First-principles data

otherwise uncovered (110) surface of GaAs, reaction H* + H* → H2(g) (recombinative desorption) at two bonded surface atoms (Al-H and As-H), 1.35 nm² cell by r²SCAN+rVV10 → QTAIM (Bader) charge of the reacting As atom at the transition state -0.62 e, QTAIM (Bader) charge of the reacting Al atom at the transition state 2.08 e